Computed values

crystal, space group, case, theory, remark, result
Pt3ZrTeSe7, P3m1, at 0.5 GPa, rev-vdW-DF2, -, average volume per atom 22.2 Å³/atom
Ti2RuNiBi2 intermetallic, "I-42d, No. 122", -, HSE12s, -, calculated minimum direct band gap 0.628 eV
manganese nitride Mn2N, "Pnnm, No. 58", -, DFT-HSE06, -, magnetization M 2.08 Bohr magnetons per atom
Cu3NbSe3Te, "R3m, No. 160", -, DFT-HSE06, -, lowest photon energy hν with α ≥ 10 μm⁻¹ 2.879 eV; power reflection coefficient at 589 nm 24.04 %; n at 589 nm 2.924; imaginary refractive index (589 nm) 0.000; n at 193 nm 2.128; imaginary refractive index (193 nm) 0.942
ruthenium selenide RuSe2, "P4_2/mnm, No. 136", -, DFT-HSE06, "doubtful: the average over energy may be far from the value at the Fermi level itself, and can even change the other way", DOS within ~0.2 eV of E_F 0.299 states/eV per atom
chromium nickel phosphide CrNi6P, "P4/mmm, No. 123", -, DFT-PBEsol, -, formation energy per atom -0.17 eV per atom
strontium calcium titanium oxide SrCaTi2O6, "Pmn2_1, No. 31", on the lattice of SrCaZr2O6, DFT-PBEsol, -, calculated minimum direct band gap 2.544 eV
cadmium copper oxide CdCu7O8, "P3m1, No. 156", -, DFT-PBEsol, -, DOS within ~0.4 eV of E_F 1.034 states/eV per atom
ZrNbSi2Bi2, "P4mm, No. 99", -2.4% uniaxial strain along [001], DFT-PBEsol, doubtful, DOS within ~0.2 eV of E_F 0.323 states/eV per atom
PbBPO5, P3121, -1.2% biaxial strain in the (10-10) plane, DFT-r2SCAN, -, lowest photon energy hν with α ≥ 10 μm⁻¹ 5.560 eV; power reflection coefficient at 589 nm 9.443 %; n at 589 nm 1.887; imaginary refractive index (589 nm) 0.000; n at 193 nm 2.395; imaginary refractive index (193 nm) 0.498
Ni2Cu7Sn3 intermetallic, "P3m1, No. 156", -, DFT-PBEsol, -, DOS within ~0.4 eV of E_F 0.320 states/eV per atom
W2Mo2S2Te5Se, "Cm, No. 8", +3% biaxial strain in the (001) plane, rev-vdW-DF2, doubtful, effective mass of electrons 0.60 m_0
Ga2SeS, "R3m, No. 160", +2% biaxial strain in the (0001) plane, DFT (LDA), -, average volume per atom 22.6 Å³/atom
VCu3 intermetallic, "Pmmn, No. 59", -, SOGGA11, -, DOS within ~0.2 eV of E_F 0.707 states/eV per atom; E − E(Fm-3m) -8.49 meV atom⁻¹
HfZrTaSe6, P3m1, +0.5% biaxial strain in the (0001) plane, r2SCAN+D3(BJ), -, length of lattice vector a 3.692 Å; lattice parameter c 18.55 Å; density ρ 7.012 g/cm³; mean NN distance 2.651 Å; shortest Zr–neighbor distance in the first coordination shell 2.670 Å; first-shell Zr bond distance (max.) 2.672 Å
ZrGa2-type TiAl2, -, +2.25% shear strain between [001] and [010], DFT-r2SCAN, -, power reflection coefficient at 589 nm 56.07 %; n at 589 nm 3.224; imaginary refractive index (589 nm) 3.393; n at 193 nm 1.480; imaginary refractive index (193 nm) 3.115